Formula & System & Method & Remark & Favored charge state with the Fermi energy at the 4H-SiC VBM [e] & Defect charge state with the Fermi level at the conduction band edge of 4H-SiC [e] \\
\hline
interstitial C near the interface of SiO2 on 4H-SiC(1-100) & 0.1 Å into the amorphous SiO2 from interface 1, bonded to 1 C + 1 O + 1 Si at charge +2, bonded to 1 C + 3 Si at charge -2 & HISS & one site in one model; shallow levels aren't counted; includes a wider rearrangement of the stack & 2 & -1 \\